Calculated properties

## rhombohedral ZnBi2MnO6 [R3], Cd substitutional on Zn (CdZn), 1-in-4 replacement
r²SCAN results
theoretical widest DOS gap near the Fermi level E_F: 1.289 eV
theoretical occupied-unoccupied gap: 1.289 eV

## ScGaAlN3 [Cmc21]
LDA results
theoretical widest DOS gap near the Fermi level E_F: 2.853 eV
theoretical occupied-unoccupied gap: 2.853 eV

## epsilon-MoO3, P substitutional on Mo (PMo), with 25% phosphorus
PBEsol+SOC results
theoretical widest DOS gap near the Fermi level E_F: 2.276 eV
theoretical occupied-unoccupied gap: 0.252 eV
lab value: undoped MoO3 (Pnma): optical gap 3.0 eV (optical absorption)

## Cd4SSeTe2 [I-42m], As substituting for Se, 1 in 4
GGA-PBEsol results
theoretical widest DOS gap near the Fermi level E_F: 0.393 eV
theoretical occupied-unoccupied gap: 0.000 eV